compound & symmetry & system & functional & theoretical min. direct gap [eV] \\
\hline
Ba3Sc2O5F2 & I4/mmm & - & LDA & 4.075 \\
Pb4Bi2S5Te2 & R-3m & - & HSE06 & 0.875 \\
Ag2LiScCl6 & Fm-3m & at 3 GPa & HSE06 & 3.166 \\
LaLuTa2S8 & Cm & - & HSE06+D3(BJ) & 1.452 \\